First-principles data

| Formula | Symmetry | Functional | Result |
|---|---|---|---|
| orthorhombic Ba2 Ge4 Pd5 | Cmce | DFT-r2SCAN | mean Bader basin volume (Ba) 26.6 Å³; mean Bader basin volume (Pd) 20.7 Å³; mean Bader basin volume (Ge) 18.9 Å³ |
| Co(SCN)2 | C2/m | r2SCAN+rVV10 | mean Bader basin volume (Co) 10.2 Å³; mean Bader basin volume (C) 9.6 Å³; mean Bader basin volume (N) 17.4 Å³; mean Bader basin volume (S) 24.2 Å³ |
| Sm3Sb5O12 | I-43m | DFT-r2SCAN | mean Bader basin volume (Sm) 15.2 Å³; mean Bader basin volume (Sb) 22.2 Å³; mean Bader basin volume (O) 14.2 Å³ |
| orthorhombic C1 Co2 Ga1 Y1 | Cmcm | DFT-r2SCAN | mean Bader basin volume (Y) 13.8 Å³; mean Bader basin volume (Co) 13.3 Å³; mean Bader basin volume (Ga) 15.1 Å³; mean Bader basin volume (C) 12.8 Å³ |
| monoclinic Ba4 C5 Ni3 | C2/m | DFT-r2SCAN | mean Bader basin volume (Ba) 27.2 Å³; mean Bader basin volume (Ni) 18.6 Å³; mean Bader basin volume (C) 15.2 Å³ |
| monoclinic As1 Cu1 O6 Sb1 | C2/c | r2SCAN+U | mean Bader basin volume (Cu) 9.9 Å³; mean Bader basin volume (Sb) 9.0 Å³; mean Bader basin volume (As) 5.8 Å³; mean Bader basin volume (O) 12.1 Å³ |
| Ni4GaSi | Pmc21 | DFT-r2SCAN | mean Bader basin volume (Ni) 11.1 Å³; mean Bader basin volume (Ga) 11.0 Å³; mean Bader basin volume (Si) 10.5 Å³ |
| Magnéli phase Ti6O11 | - | r2SCAN+U | mean Bader basin volume (Ti) 7.3 Å³; mean Bader basin volume (O) 12.5 Å³ |
| tetragonal Fe1 Ir1 Pd1 | P4/nmm | DFT-r2SCAN | mean Bader basin volume (Fe) 9.9 Å³; mean Bader basin volume (Ir) 15.9 Å³; mean Bader basin volume (Pd) 15.8 Å³ |
| hexagonal B3 Ba3 F5 O9 Sr4 | P63mc | DFT-r2SCAN | mean Bader basin volume (Ba) 24.5 Å³; mean Bader basin volume (Sr) 15.5 Å³; mean Bader basin volume (B) 1.6 Å³; mean Bader basin volume (O) 15.1 Å³; mean Bader basin volume (F) 15.1 Å³ |
| Sc5RhAl4 | P4/mmm | DFT-r2SCAN | mean Bader basin volume (Sc) 12.0 Å³; mean Bader basin volume (Rh) 25.5 Å³; mean Bader basin volume (Al) 25.2 Å³ |
| tetragonal Cs3 F5 Mg1 | I4/mcm | DFT-r2SCAN | mean Bader basin volume (Cs) 34.5 Å³; mean Bader basin volume (Mg) 5.0 Å³; mean Bader basin volume (F) 18.3 Å³ |
| orthorhombic Ba2 Ge1 Pd1 | Amm2 | DFT-r2SCAN | mean Bader basin volume (Ba) 31.5 Å³; mean Bader basin volume (Pd) 32.9 Å³; mean Bader basin volume (Ge) 34.1 Å³ |
| HgTl | Pm-3m | DFT-r2SCAN | mean Bader basin volume (Hg) 28.8 Å³; mean Bader basin volume (Tl) 27.6 Å³ |
| Sr4AgGa3 | Pmm2 | DFT-r2SCAN | mean Bader basin volume (Sr) 23.7 Å³; mean Bader basin volume (Ag) 39.4 Å³; mean Bader basin volume (Ga) 38.9 Å³ |
| C8H14O2N2 | P-1 | r2SCAN+rVV10 | mean Bader basin volume (C) 7.5 Å³; mean Bader basin volume (H) 6.0 Å³; mean Bader basin volume (O) 17.9 Å³; mean Bader basin volume (N) 13.2 Å³ |